First-principles data

formula, symmetry, system, theory, remark, result
ScZrCoZn, F4̄3m, "Hf_Zr, 12.5% Hf-doped", r2SCAN, -, lattice constant a 6.516 Å; mean distance from the doped site to its 8 nearest neighbours 2.802 Å; change in volume per atom 2.714 %
IrRhCoAl₃(110) surface, P4mm, d_slab = 8.3 Å, PET-OMat-S (machine-learned potential), -, surface energy 1.90 J/m²
ordered PdNiGe₀.₅Si₀.₅, P4mm, "Ge_Pd⁰ (next to 4 Ge, 4 Ni, 4 Pd and 1 Si), 24-atom cell, chemical potentials of the pure elements", HSE06, doubtful: it includes the strain energy of another functional's geometry, formation energy 3.38 eV
A-type Tb₂O₃, -, -, PBEsol+SOC, -, magnetic moment 2.37 μB per atom
Cu2P, Fm-3m, "(111) surface, 6.2 Å film", r2SCAN+D3(BJ), -, work function 5.14 eV
VMo₃(010) surface, Immm, d_slab = 6.5 Å, r2SCAN, -, surface energy 3.17 J/m²
SrNiAl₂(001) surface, Cmcm, d_slab = 10.7 Å, HSE06, -, computed band gap 0.00 eV
MnRhCoGe, F4̄3m, "Pt_Rh, sublattice concentration 1/8", r2SCAN, -, density of states within about 0.4 eV of the Fermi level 0.268 states/eV per atom; spin polarisation near the Fermi level 69.83 %; net spin moment of the cell 41.26 μB; largest spin moment on one atom 3.640 μB
Ti4Al5, I4/mmm, "(110) surface, 18.3 Å film", HSE06, -, computed band gap 0.00 eV
TiNbCo2Cu, Pmc21, -, PET-OMat-S (machine-learned potential), -, volume 13.8 Å³ per atom
YRh₂Zn₂(100) surface, P4/mbm, d_slab = 14.4 Å, r2SCAN, -, mean distance to the nearest neighbour 2.592 Å; distance between the film's outermost nuclei 12.97 Å; shortest distance between two atoms 2.464 Å
Cd₂Nb₂O₇, C2/m, -, PBEsol, -, computed band gap 3.18 eV